Relaxed structures from a DFT study of interstitial Zn at the 90° Shockley partial in Si (Fd-3m)

They can include metastable forms and reference structures, such as a clean host or a free molecule. Learned potentials proposed many of the starting structures, and made any amorphous part.

The defect in the dipole's cell (Si576Zn, charge +1, net moment 1 μB), relaxed in r2SCAN:
577
Lattice="18.8433 -18.9121 -0.0004 21.0148 18.9121 -0.0003 0 0 15.3992" pbc="T T T"
Si 16.461 -12.99 0.048
Si 23.086 -12.99 0.044
Si 18.675 -12.203 0.039
Si 25.258 -12.155 0.036
Si 11.929 -9.847 0.03
Si 14.17 -9.05 -0.001
Si 9.705 -5.788 0.046
Si 30.711 5.835 0.033
Si 32.96 6.662 0.047
Si 26.253 9.058 0.001
Si 28.492 9.858 0.032
Si 15.172 12.173 0.033
Si 21.757 12.211 0.038
Si 17.349 12.995 0.043
Si 23.972 12.998 0.047
Si 21.014 -16.151 0.102
Si 16.572 -15.348 0.091
Si 7.475 -6.655 0.051
Si 9.696 -3.371 0.067
Si 31.769 -2.88 0.094
Si 5.071 -2.747 0.108
Si 35.38 2.751 0.111
Si 8.649 2.9 0.128
Si 30.75 3.408 0.084
Si 4.346 3.57 0.101
Si 17.259 15.345 0.101
Si 23.876 15.358 0.091
Si 19.432 16.159 0.099
Si 37.974 -0.395 0.192
Si 2.491 0.404 0.192
Si 4.746 -0.391 0.26
Si 35.722 0.399 0.257
Si 31.338 -0.597 0.519
Si 9.092 0.621 0.531
Si 11.36 0.631 1.424
Si 28.988 -0.631 1.463
Si 15.736 -0.395 1.691
Si 26.362 -5.933 1.848
Si 26.412 -3.597 1.816
Si 13.146 -3.473 1.823
Si 19.886 -3.544 1.831
Si 28.63 -2.919 1.801
Si 15.445 -2.741 1.819
Si 22.119 -2.739 1.826
Si 22.359 -0.387 1.777
Si 17.996 0.396 1.756
Si 24.6 0.414 1.751
Si 18.278 2.745 1.817
Si 24.941 2.753 1.834
Si 11.776 2.913 1.784
Si 13.989 3.599 1.802
Si 20.513 3.552 1.831
Si 14.052 5.938 1.842
Si 15.294 -9.838 1.929
Si 21.944 -9.845 1.919
Si 28.52 -9.793 1.865
Si 17.526 -9.055 1.918
Si 24.14 -9.04 1.909
Si 30.738 -6.784 1.862
Si 17.554 -6.693 1.877
Si 24.155 -6.698 1.869
Si 13.084 -5.855 1.879
Si 19.785 -5.903 1.869
Si 27.243 3.49 1.879
Si 20.626 5.911 1.868
Si 27.329 5.87 1.884
Si 16.257 6.706 1.864
Si 22.858 6.703 1.879
Si 9.687 6.802 1.859
Si 16.281 9.051 1.904
Si 22.896 9.065 1.918
Si 11.904 9.811 1.865
Si 25.128 9.848 1.93
Si 18.478 9.852 1.917
Si 17.705 -16.143 2.025
Si 19.901 -15.348 2.019
Si 13.097 -13.014 1.982
Si 19.789 -12.993 1.971
Si 15.324 -12.208 1.966
Si 21.986 -12.198 1.963
Si 10.814 -9.027 1.958
Si 10.826 -6.621 1.959
Si 32.911 -5.965 1.955
Si 6.319 -5.886 1.982
Si 32.855 -3.626 2.022
Si 6.248 -3.513 2.02
Si 34.994 -2.76 2.027
Si 8.468 -2.648 2.029
Si 31.975 2.665 2.041
Si 5.443 2.77 2.036
Si 34.197 3.528 2.016
Si 7.57 3.664 2.04
Si 7.509 5.996 1.967
Si 29.59 6.628 1.966
Si 29.609 9.036 1.957
Si 18.446 12.205 1.962
Si 25.108 12.219 1.967
Si 20.643 13.002 1.969
Si 20.543 15.357 2.017
Si 22.739 16.152 2.024
Si 1.425 -0.4 2.112
Si 39.035 0.411 2.111
Si 34.623 -0.415 2.189
Si 5.812 0.423 2.208
Si 8.09 -0.31 2.391
Si 32.339 0.328 2.385
Si 12.371 -0.303 3.419
Si 28.003 0.313 3.448
Si 25.717 -0.4 3.618
Si 14.663 0.407 3.592
Si 29.648 -3.75 3.748
Si 25.41 -2.744 3.733
Si 12.024 -2.646 3.74
Si 19.057 -0.4 3.695
Si 21.304 0.412 3.708
Si 14.993 2.751 3.72
Si 17.215 3.541 3.745
Si 10.774 3.761 3.734
Si 18.637 -9.842 3.848
Si 25.225 -9.824 3.838
Si 14.169 -9.049 3.85
Si 20.852 -9.049 3.839
Si 27.421 -9.049 3.793
Si 14.195 -6.668 3.809
Si 20.878 -6.692 3.799
Si 27.421 -6.73 3.777
Si 29.641 -6.054 3.776
Si 16.448 -5.903 3.797
Si 23.092 -5.889 3.79
Si 16.544 -3.54 3.752
Si 23.189 -3.534 3.752
Si 18.803 -2.752 3.753
Si 28.393 2.648 3.764
Si 21.592 2.761 3.756
Si 23.852 3.554 3.767
Si 17.321 5.898 3.784
Si 23.963 5.915 3.801
Si 10.78 6.067 3.773
Si 12.998 6.743 3.771
Si 19.535 6.7 3.797
Si 26.218 6.679 3.816
Si 13.001 9.064 3.792
Si 19.571 9.058 3.837
Si 15.196 9.844 3.83
Si 21.785 9.851 3.847
Si 16.563 -15.348 3.94
Si 16.459 -12.989 3.897
Si 23.086 -12.991 3.894
Si 18.674 -12.202 3.889
Si 25.257 -12.157 3.887
Si 11.93 -9.85 3.882
Si 7.476 -6.655 3.9
Si 9.706 -5.788 3.896
Si 9.696 -3.371 3.917
Si 30.724 3.381 3.922
Si 30.719 5.796 3.898
Si 32.951 6.663 3.9
Si 26.253 9.059 3.851
Si 28.493 9.857 3.883
Si 15.167 12.181 3.876
Si 21.757 12.211 3.888
Si 17.344 13.002 3.889
Si 23.972 12.998 3.897
Si 17.247 15.354 3.944
Si 23.877 15.358 3.941
Si 19.424 16.161 3.946
Si 21.015 -16.151 3.951
Si 31.773 -2.878 3.966
Si 5.072 -2.748 3.957
Si 37.951 -0.394 4.032
Si 2.494 0.404 4.042
Si 35.367 2.757 3.956
Si 8.649 2.9 3.977
Si 4.346 3.569 3.951
Si 4.748 -0.391 4.11
Si 35.691 0.401 4.092
Si 31.32 -0.602 4.374
Si 9.093 0.622 4.38
Si 29.053 -0.617 5.286
Si 11.359 0.631 5.273
Si 15.733 -0.395 5.544
Si 28.642 -2.899 5.644
Si 22.396 -0.386 5.616
Si 17.991 0.398 5.612
Si 24.656 0.407 5.566
Si 11.775 2.913 5.633
Si 28.52 -9.795 5.716
Si 30.738 -6.785 5.712
Si 17.556 -6.691 5.726
Si 24.161 -6.693 5.719
Si 13.083 -5.854 5.729
Si 19.788 -5.901 5.719
Si 26.366 -5.924 5.697
Si 26.427 -3.586 5.662
Si 13.145 -3.473 5.674
Si 19.892 -3.542 5.68
Si 15.444 -2.741 5.671
Si 22.127 -2.736 5.673
Si 18.276 2.746 5.669
Si 24.964 2.751 5.678
Si 27.265 3.485 5.688
Si 13.988 3.6 5.652
Si 20.512 3.553 5.684
Si 14.051 5.939 5.693
Si 20.626 5.911 5.719
Si 27.336 5.865 5.733
Si 16.256 6.708 5.712
Si 22.858 6.704 5.73
Si 9.687 6.801 5.71
Si 16.279 9.053 5.75
Si 11.903 9.811 5.715
Si 13.096 -13.016 5.83
Si 19.79 -12.993 5.82
Si 15.322 -12.208 5.816
Si 21.987 -12.197 5.812
Si 15.295 -9.838 5.779
Si 21.947 -9.843 5.768
Si 17.526 -9.054 5.768
Si 10.814 -9.025 5.808
Si 24.142 -9.037 5.758
Si 10.827 -6.62 5.809
Si 32.916 -5.978 5.809
Si 6.32 -5.886 5.83
Si 7.509 5.995 5.817
Si 29.595 6.63 5.81
Si 29.61 9.035 5.808
Si 22.897 9.066 5.768
Si 25.128 9.848 5.78
Si 18.477 9.855 5.764
Si 18.443 12.208 5.807
Si 25.109 12.219 5.816
Si 20.641 13.003 5.817
Si 17.703 -16.142 5.871
Si 19.899 -15.348 5.867
Si 32.86 -3.646 5.875
Si 6.249 -3.514 5.869
Si 34.992 -2.759 5.878
Si 8.469 -2.648 5.878
Si 39.027 0.41 5.948
Si 31.965 2.658 5.877
Si 5.444 2.77 5.886
Si 34.186 3.525 5.866
Si 7.571 3.664 5.89
Si 20.54 15.358 5.863
Si 22.737 16.152 5.872
Si 1.42 -0.4 5.955
Si 34.627 -0.413 6.042
Si 5.815 0.424 6.057
Si 8.092 -0.31 6.24
Si 32.345 0.32 6.228
Si 12.367 -0.303 7.269
Si 28.044 0.315 7.285
Si 14.658 0.408 7.442
Si 19.073 -0.399 7.54
Si 25.748 -0.396 7.457
Si 21.328 0.41 7.546
Si 27.422 -9.047 7.643
Si 20.882 -6.689 7.648
Si 27.424 -6.727 7.626
Si 29.643 -6.049 7.625
Si 16.45 -5.901 7.646
Si 23.096 -5.885 7.639
Si 29.651 -3.744 7.592
Si 16.547 -3.538 7.601
Si 23.198 -3.529 7.6
Si 18.808 -2.75 7.601
Si 25.42 -2.738 7.578
Si 12.022 -2.646 7.59
Si 28.399 2.656 7.598
Si 14.992 2.751 7.569
Si 21.602 2.761 7.603
Si 17.212 3.544 7.595
Si 23.864 3.551 7.608
Si 10.774 3.761 7.585
Si 17.319 5.901 7.634
Si 23.967 5.913 7.648
Si 10.779 6.066 7.623
Si 12.997 6.745 7.623
Si 19.534 6.701 7.646
Si 13 9.066 7.644
Si 16.462 -12.987 7.745
Si 23.086 -12.989 7.743
Si 18.676 -12.2 7.738
Si 25.258 -12.155 7.736
Si 11.931 -9.848 7.731
Si 18.64 -9.84 7.697
Si 25.226 -9.822 7.687
Si 14.17 -9.047 7.699
Si 20.854 -9.047 7.688
Si 14.197 -6.667 7.658
Si 9.705 -5.787 7.746
Si 30.722 5.798 7.743
Si 26.221 6.679 7.66
Si 32.952 6.666 7.748
Si 19.57 9.059 7.684
Si 26.254 9.059 7.7
Si 15.198 9.835 7.681
Si 21.785 9.852 7.697
Si 28.493 9.859 7.731
Si 15.172 12.167 7.726
Si 21.757 12.211 7.736
Si 17.345 12.999 7.738
Si 23.972 12.998 7.746
Si 21.016 -16.151 7.798
Si 16.565 -15.346 7.788
Si 7.475 -6.654 7.75
Si 9.695 -3.371 7.767
Si 31.78 -2.884 7.813
Si 5.072 -2.748 7.805
Si 35.37 2.758 7.799
Si 8.648 2.9 7.828
Si 30.731 3.382 7.763
Si 4.347 3.57 7.799
Si 17.252 15.351 7.789
Si 23.877 15.358 7.788
Si 19.428 16.16 7.795
Si 37.964 -0.394 7.879
Si 2.496 0.405 7.883
Si 35.71 0.403 7.933
Si 4.749 -0.391 7.955
Si 31.344 -0.606 8.222
Si 9.091 0.621 8.232
Si 29.076 -0.611 9.136
Si 11.357 0.631 9.125
Si 15.734 -0.395 9.39
Si 24.676 0.407 9.408
Si 26.37 -5.92 9.546
Si 26.434 -3.581 9.509
Si 13.145 -3.473 9.523
Si 19.897 -3.54 9.529
Si 28.649 -2.89 9.491
Si 15.444 -2.74 9.518
Si 22.133 -2.734 9.521
Si 22.41 -0.385 9.462
Si 17.993 0.398 9.453
Si 18.278 2.747 9.515
Si 24.969 2.752 9.525
Si 11.775 2.912 9.484
Si 27.27 3.488 9.526
Si 13.988 3.599 9.502
Si 20.513 3.553 9.528
Si 14.051 5.938 9.542
Si 15.297 -9.836 9.628
Si 21.948 -9.841 9.618
Si 28.519 -9.793 9.566
Si 17.528 -9.053 9.617
Si 24.144 -9.034 9.608
Si 30.735 -6.777 9.564
Si 17.558 -6.69 9.576
Si 24.164 -6.69 9.568
Si 13.084 -5.854 9.578
Si 19.791 -5.899 9.568
Si 20.626 5.911 9.566
Si 27.337 5.867 9.58
Si 16.256 6.707 9.564
Si 22.859 6.702 9.576
Si 9.687 6.802 9.56
Si 16.281 9.051 9.603
Si 22.896 9.065 9.617
Si 11.901 9.817 9.568
Si 25.128 9.848 9.629
Si 18.478 9.852 9.614
Si 17.71 -16.141 9.716
Si 19.904 -15.346 9.715
Si 13.1 -13.013 9.675
Si 19.793 -12.991 9.669
Si 15.326 -12.206 9.664
Si 21.989 -12.195 9.662
Si 10.815 -9.024 9.656
Si 10.827 -6.62 9.659
Si 32.92 -5.988 9.657
Si 6.319 -5.885 9.68
Si 32.871 -3.66 9.712
Si 6.247 -3.513 9.719
Si 35 -2.765 9.724
Si 8.467 -2.648 9.728
Si 31.975 2.66 9.716
Si 5.442 2.77 9.736
Si 34.193 3.528 9.71
Si 7.569 3.664 9.74
Si 7.509 5.995 9.667
Si 29.595 6.634 9.652
Si 29.61 9.038 9.656
Si 18.447 12.204 9.654
Si 25.108 12.218 9.666
Si 20.644 13.001 9.666
Si 20.546 15.356 9.71
Si 22.741 16.151 9.72
Si 1.434 -0.399 9.801
Si 39.049 0.414 9.788
Si 34.656 -0.417 9.879
Si 5.81 0.423 9.907
Si 8.088 -0.31 10.091
Si 32.386 0.326 10.06
Si 12.37 -0.303 11.119
Si 28.053 0.327 11.13
Si 25.756 -0.395 11.31
Si 14.662 0.407 11.29
Si 29.651 -3.727 11.446
Si 16.545 -3.539 11.449
Si 23.2 -3.528 11.449
Si 18.805 -2.751 11.447
Si 25.424 -2.736 11.425
Si 12.023 -2.646 11.44
Si 19.067 -0.399 11.383
Si 21.319 0.41 11.383
Si 28.403 2.662 11.442
Si 14.994 2.751 11.419
Si 21.597 2.76 11.449
Si 17.215 3.542 11.444
Si 10.773 3.761 11.434
Si 18.641 -9.839 11.547
Si 25.226 -9.82 11.537
Si 14.171 -9.047 11.548
Si 20.855 -9.046 11.538
Si 27.422 -9.044 11.494
Si 14.196 -6.666 11.507
Si 20.883 -6.688 11.497
Si 27.423 -6.722 11.477
Si 29.639 -6.037 11.48
Si 16.45 -5.902 11.495
Si 23.098 -5.884 11.488
Si 23.858 3.55 11.45
Si 17.321 5.899 11.484
Si 23.965 5.912 11.497
Si 10.779 6.066 11.473
Si 12.998 6.744 11.471
Si 19.535 6.701 11.496
Si 26.22 6.676 11.507
Si 13.002 9.064 11.491
Si 19.571 9.058 11.535
Si 15.199 9.837 11.534
Si 21.785 9.852 11.546
Si 21.014 -16.151 11.65
Si 16.577 -15.344 11.636
Si 16.465 -12.986 11.594
Si 23.086 -12.989 11.594
Si 18.679 -12.198 11.588
Si 25.258 -12.154 11.586
Si 11.932 -9.847 11.58
Si 7.475 -6.653 11.6
Si 9.705 -5.787 11.595
Si 9.695 -3.371 11.617
Si 31.796 -2.904 11.649
Si 35.385 2.757 11.637
Si 30.736 3.394 11.596
Si 30.724 5.808 11.585
Si 32.956 6.667 11.593
Si 26.253 9.058 11.55
Si 28.492 9.86 11.579
Si 15.173 12.172 11.58
Si 21.757 12.211 11.587
Si 17.351 12.992 11.585
Si 23.972 12.998 11.597
Si 17.264 15.34 11.631
Si 23.876 15.358 11.64
Si 19.436 16.158 11.642
Si 5.071 -2.747 11.657
Si 37.996 -0.394 11.717
Si 2.491 0.404 11.739
Si 8.648 2.9 11.677
Si 4.346 3.57 11.65
Si 4.746 -0.391 11.809
Si 35.757 0.408 11.752
Si 31.402 -0.623 12.032
Si 9.091 0.621 12.081
Si 29.071 -0.582 12.998
Si 11.358 0.63 12.973
Si 15.736 -0.395 13.24
Si 24.639 0.406 13.24
Si 22.384 -0.388 13.303
Si 17.996 0.397 13.303
Si 11.775 2.912 13.333
Si 28.521 -9.793 13.415
Si 30.74 -6.78 13.409
Si 17.555 -6.692 13.425
Si 24.165 -6.685 13.418
Si 13.084 -5.854 13.428
Si 19.787 -5.902 13.417
Si 26.373 -5.909 13.398
Si 26.436 -3.565 13.362
Si 13.146 -3.473 13.373
Si 19.889 -3.543 13.376
Si 28.661 -2.878 13.364
Si 15.445 -2.741 13.368
Si 22.124 -2.738 13.367
Si 18.279 2.746 13.365
Si 24.951 2.748 13.373
Si 27.25 3.482 13.359
Si 13.989 3.599 13.352
Si 20.514 3.552 13.378
Si 14.052 5.938 13.391
Si 20.626 5.911 13.416
Si 27.331 5.864 13.43
Si 16.257 6.706 13.414
Si 22.859 6.702 13.426
Si 9.687 6.802 13.409
Si 11.905 9.814 13.414
Si 13.099 -13.015 13.523
Si 19.792 -12.991 13.52
Si 15.328 -12.21 13.514
Si 21.989 -12.195 13.512
Si 15.295 -9.838 13.477
Si 21.949 -9.84 13.468
Si 17.526 -9.055 13.467
Si 10.814 -9.025 13.505
Si 24.146 -9.031 13.457
Si 10.826 -6.62 13.508
Si 32.922 -5.978 13.513
Si 6.319 -5.886 13.531
Si 31.999 2.674 13.539
Si 7.509 5.996 13.517
Si 29.587 6.636 13.492
Si 29.608 9.041 13.505
Si 16.281 9.05 13.454
Si 22.896 9.065 13.467
Si 25.128 9.848 13.479
Si 18.478 9.853 13.465
Si 18.446 12.206 13.509
Si 25.108 12.219 13.516
Si 20.643 13.002 13.518
Si 17.707 -16.142 13.571
Si 19.902 -15.347 13.567
Si 32.874 -3.643 13.569
Si 6.247 -3.513 13.569
Si 35.022 -2.787 13.571
Si 8.467 -2.648 13.578
Si 5.442 2.77 13.586
Si 34.236 3.525 13.564
Si 7.57 3.664 13.59
Si 20.544 15.357 13.564
Si 22.739 16.152 13.573
Si 1.424 -0.399 13.659
Si 34.769 -0.437 13.708
Si 39.034 0.41 13.653
Si 5.811 0.423 13.758
Si 8.089 -0.31 13.941
Si 32.521 0.283 13.852
Zn 30.171 1.077 14.498
Si 12.37 -0.303 14.968
Si 27.832 0.265 15.051
Si 14.663 0.407 15.14
Si 19.067 -0.399 15.236
Si 25.578 -0.431 15.194
Si 21.319 0.41 15.239
Si 27.422 -9.046 15.341
Si 20.872 -6.698 15.347
Si 27.421 -6.726 15.325
Si 29.643 -6.056 15.325
Si 16.449 -5.903 15.345
Si 23.084 -5.9 15.339
Si 29.646 -3.75 15.301
Si 16.545 -3.54 15.3
Si 23.169 -3.549 15.3
Si 18.806 -2.751 15.299
Si 25.387 -2.773 15.284
Si 12.023 -2.646 15.29
Si 28.302 2.663 15.315
Si 14.994 2.751 15.268
Si 21.597 2.76 15.301
Si 17.215 3.542 15.294
Si 23.857 3.552 15.305
Si 10.774 3.761 15.284
Si 17.321 5.898 15.334
Si 23.963 5.913 15.347
Si 10.78 6.066 15.322
Si 12.998 6.743 15.321
Si 19.536 6.7 15.346
Si 13.002 9.064 15.341
Si 18.636 -9.844 15.397
Si 25.225 -9.821 15.387
Si 20.85 -9.053 15.388
Si 14.195 -6.668 15.357
Si 26.218 6.677 15.359
Si 19.571 9.058 15.386
Si 15.198 9.838 15.384
Si 21.785 9.852 15.397
